Calculated properties

HSE06 on r2SCAN geometries gives an O atom (bonded to 3 Ga and 1 Zn at 1.85 to 2.43 Å) in amorphous InGaZnO4 with a low mass density of 5.53 g cm⁻³ (pristine, quenched model 7) (remark: such values missed their lab check; a learned potential made the glass) a quadrupole coupling C_Q of ¹⁷O of 3.34 MHz.